Mg2Cd2S3Se [R-3m]; DFT (LDA) (remark: doubtful: the gap is so narrow that the bands may be inverted); hole mass (harmonic mean over directions) 0.413 m_e
PtO2, two-dimensional (2D) nanosheet; DFT (LDA); hole mass (harmonic mean over directions) 3.310 m_e; mean in-plane Young's modulus of the sheet 141.5 N/m
CaAg2S2 [P-3m1, No. 164]; r2SCAN+rVV10; hole mass (harmonic mean over directions) 0.478 m_e; median energy of the optical transitions 5.690 eV
HfS2O6 [P-3m1, No. 164]; r2SCAN+D3(BJ); hole mass (harmonic mean over directions) 1.771 m_e; median energy of the optical transitions 9.250 eV
ordered In0.75Ga0.25Te0.25Se0.5S0.25 [Cm, No. 8], ordering with Cm symmetry, 50% of pairs unlike; rev-vdW-DF2; hole mass (harmonic mean over directions) 0.126 m_e; energy relative to the Pm order 4.953 meV/atom
PbZnSe2 [I-42d, No. 122]; r2SCAN+rVV10; hole mass (harmonic mean over directions) 0.828 m_e
ordered Mg0.25Hg0.5Zn0.25Te [Pmm2, No. 25], -1% strain applied along the [001] axis; DFT-PBEsol; hole mass (harmonic mean over directions) 0.086 m_e; energy relative to the unstrained cell 0.260 meV/atom; uniaxial stress, positive in tension -0.243 GPa
Ca2AsI [P3m1, No. 156], +1.12% shear, axes [0001] and [1-100]; DFT-PBEsol (remark: doubtful); hole mass (harmonic mean over directions) 0.999 m_e
BeMg3S2Se2 [R3m, No. 160], -2.25% (10-10) biaxial strain; DFT (r2SCAN); hole mass (harmonic mean over directions) 0.674 m_e; energy relative to the unstrained cell 2.794 meV/atom; mean in-plane stress, positive in tension -0.676 GPa
Li2AlH5 [P4/mmm, No. 123]; DFT-PBEsol; hole mass (harmonic mean over directions) 0.745 m_e
MgTiO3 [P4mm, No. 99]; DFT (LDA) (remark: doubtful); hole mass (harmonic mean over directions) 1.383 m_e
MgCuGaTe3 [Cm]; DFT (r2SCAN) (remark: doubtful); hole mass (harmonic mean over directions) 0.277 m_e
SnZnHf2O6 [R3, No. 146]; DFT (LDA); hole mass (harmonic mean over directions) 1.199 m_e
C2N2S2Se [Pnma]; r2SCAN+D3(BJ); hole mass (harmonic mean over directions) 2.256 m_e
vacancy-ordered double perovskite Rb2SeBr6 [Fm-3m, No. 225], +1.2% strain applied along the [111] axis; DFT (r2SCAN) (remark: doubtful); hole mass (harmonic mean over directions) 1.139 m_e
Zn2HfSiO6 [R3, No. 146]; DFT-PBEsol; hole mass (harmonic mean over directions) 2.962 m_e; shear modulus (Hill average) 105.9 GPa; Young's modulus (Hill average) 273.8 GPa; elastic constant C11 413.1 GPa; elastic constant C12 175.5 GPa
As2O3 [R3m, No. 160]; DFT (LDA) (remark: doubtful: it relaxed to a cell whose proportions differ from the given one's by over 8%); hole mass (harmonic mean over directions) 0.666 m_e
InGa3P4 [P3m1], -3% biaxial strain in the (10-10) plane, other dimensions held; r2SCAN+rVV10; hole mass (harmonic mean over directions) 0.336 m_e; energy relative to the unstrained cell 27.40 meV/atom; mean in-plane stress, positive in tension -7.139 GPa
C7H6N4Te [P-1, No. 2]; r2SCAN+D4; hole mass (harmonic mean over directions) 2.838 m_e
LuSF [R-3m, No. 166]; DFT-PBEsol; hole mass (harmonic mean over directions) 0.499 m_e
SiCl4 [I-43m, No. 217], at 1 GPa; r2SCAN+D4; hole mass (harmonic mean over directions) 1.714 m_e
H2TeNF5 [P21, No. 4], at 1.5 GPa; r2SCAN+D3(BJ); hole mass (harmonic mean over directions) 4.247 m_e
SrPbF6 [R-3, No. 148]; MN15-L (remark: doubtful); hole mass (harmonic mean over directions) 2.755 m_e
GaSbO4 [C2/m, No. 12]; SCAN (remark: doubtful); hole mass (harmonic mean over directions) 6.229 m_e
C8H8ClNO6 [P-1, No. 2], at 6 GPa; r2SCAN+D3(BJ); hole mass (harmonic mean over directions) 2.834 m_e
HfSn4Se10 [P-3m1, No. 164]; rev-vdW-DF2; hole mass (harmonic mean over directions) 0.589 m_e
Sc2Se3 [Fddd, No. 70]; DFT (LDA); hole mass (harmonic mean over directions) 0.311 m_e
CO2 [Pbcn, No. 60]; rMS-RPBEl (remark: doubtful); hole mass (harmonic mean over directions) 3.869 m_e
C2N2O6Se2 [C2/c, No. 15]; r2SCAN+D3(BJ)-ATM; hole mass (harmonic mean over directions) 3.556 m_e
C4F4S3 [P-1]; HSE06+D3(BJ) (remark: doubtful); hole mass (harmonic mean over directions) 6.842 m_e
RbLi2BrCl2 [Immm, No. 71], [010] axis strained by +1.6%, remaining dimensions unchanged; r2SCAN+rVV10 (remark: doubtful); hole mass (harmonic mean over directions) 1.501 m_e
moissanite-6H (SiC), +0.75% shear, axes [1-100] and [11-20]; SCAN; hole mass (harmonic mean over directions) 0.601 m_e; median energy of the optical transitions 8.026 eV; vs measured: unstrained SiC (6H, P63mc): hole mass = 1 m_e